According to DFT (PBEsol), Al substituting for Sn (next to 6 Se) in a sheet of Sn2Se3S (1 in 12) (remark: doubtful: it includes the strain energy of another functional's geometry) has a substitution energy of -0.39 eV.